DFT results

Compound & System & Theory & Remark & Estimated outward kinetic energy E$_{k}$ retained by HfF$_{4}$ after ejection by a recoil of 18.44 eV [eV] \\
\hline
reconstructed amorphous HfO$_{2}$ with F & recoil ejection of HfF4 from the surface, collective kick of the HfF$_{4}$ unit (shared ligands in) along the surface normal, outward, 2 Hf–O and 3 F–Hf bonds to the surface, Hf at −1.90 Å relative to the highest atom, 1.19 nm² cell, 0 K & r²SCAN molecular dynamics & not checked against measurements; a learned potential made the glass & 7.01 \\